r2SCAN predicts that the (30-34) surface of Ca2MnAl3 [No. 194] has a surface energy per unit area of 1.11 J m⁻².

PBEsol predicts that the (101) surface of HfFeGaH [P4/nmm] has a surface energy per unit area of 1.90 J m⁻².